Calculated properties

AlMg3P3 [P2_1/c, monoclinic] was studied in DFT (r2SCAN), where its cohesive energy equals 3.45 eV/atom.